isolated ZnO(10-10) slab of 6 cation planes built from the P6_3mc wurtzite phase, 2×1, no adsorbates, 2 N_O + 1 V_O / 34 Å², dopants in cation layer 2 counted from the surface; r²SCAN on r²SCAN+rVV10 geometries (remark: not checked against measurements); energy of solution of nitrogen from NH3, releasing H2O 2.720 eV per N; change in E_vac(dopant side) − E_vac(far side) due to doping -0.42 eV